GGA-PBEsol predicts that H interfacial diffusion along the coincidence boundary between Cu(111) and 3C-SiC(111) terminated by Si (13:9 lattice match, 13.9° rotation, strains of -1.4% and -1.4% in SiC) (remark: the same calculation in r2SCAN missed its lab check; an idealized interface) has an energy of substitutional H relative to the lowest-energy H configuration there of 0.70 eV and a relative energy of interstitial H, referenced to the most stable H state there of 0.00 eV. RPBE gives H lattice diffusion in bcc W (remark: the same calculation in r2SCAN missed its lab check) an energy of substitutional H relative to the lowest-energy H configuration there of 2.00 eV and a relative energy of interstitial H, referenced to the most stable H state there of 0.00 eV. GGA-PBEsol gives hydrogen interfacial diffusion at the coincidence-lattice interface of Mo(110) against Ti-terminated TiN(111) (14:13 lattice match, 0.8° rotation, strains of 0.2% and -2.7% in TiN) (remark: the same calculation in r2SCAN missed its lab check; an idealized interface) an energy of substitutional H relative to the lowest-energy H configuration there of 2.59 eV and a relative energy of interstitial H, referenced to the most stable H state there of 0.00 eV. GGA-PBEsol predicts that H diffusion in bulk fcc Ir (remark: the same calculation in r2SCAN missed its lab check) has an energy of substitutional H relative to the lowest-energy H configuration there of 0.99 eV and a relative energy of interstitial H, referenced to the most stable H state there of 0.00 eV.